1. loss of O⁻ from ReO<sub>2</sub>H on gas-phase electron attachment to leave neutral Re(O)H: r2SCAN-D4//ωB97X-D3(BJ) (remark: not checked against measurements; a ground state's spin is unsure) thermochemical threshold energy at 0 K 5.59 eV